Simulation summary

## SnZnSeTe, point defect Sn<sub>Zn</sub> (q = 0) in a sheet, 36-atom host supercell
HISS results
remark: doubtful
electron affinity: 4.58 eV